DFT results

Q: What does vdW-DF-cx give for Sb_Mg in tetragonal Cl4 K1 Mg1 Rb1 (I4mm) (substituted fraction x = 1/5)?
A: The total magnetization of the cell is 1 Bohr magnetons and the largest on-site spin moment is 0.689 Bohr magnetons.

Task: estimate the DFT (LDA) result for a neutral C vacancy in Y2CI2 (P-3m1) (45-atom cell) (remark: doubtful).
Answer: total magnetization of the cell 0.002 Bohr magnetons

Q: What does HSE06+D3(BJ) give for Te_I in β-cuprous iodide (P-3m1) (substituted fraction x = 1/18)?
A: The total magnetization of the cell is 1 Bohr magnetons and the largest on-site spin moment is 0.288 Bohr magnetons.

Task: estimate the DFT-PBEsol result for S_Se in orthorhombic nickel(II) selenate (Cmcm) (substituted fraction x = 1/6).
Answer: total magnetization of the cell 12 Bohr magnetons and largest on-site spin moment 1.581 Bohr magnetons

Task: estimate the DFT (LDA) result for neutral Va_Cl in trigonal Bi1 Cl6 Cs1 Mn1 (P312) (27 atoms/cell) (remark: doubtful: the run may have ended in a false, metastable or unconverged electronic or spin state).
Answer: total magnetization of the cell 16 Bohr magnetons

Task: estimate the DFT-PBEsol result for Gd substituting for Nb in Mg3Nb6O11 (P-3m1) (1 in 12) (remark: doubtful).
Answer: total magnetization of the cell 5.25 Bohr magnetons and largest on-site spin moment 6.604 Bohr magnetons

Q: What does DFT-r2SCAN give for Sr substituting for Mg in MgVO2 (I41/amd) (1 in 8)?
A: The total magnetization of the cell is 0.000 Bohr magnetons and the largest on-site spin moment is 2.341 Bohr magnetons.

Task: estimate the r2SCAN+rVV10 result for a neutral Rb vacancy in Rb2ReFCl5 (I4mm) (36-atom cell).
Answer: total magnetization of the cell 11 Bohr magnetons and largest on-site spin moment 1.483 Bohr magnetons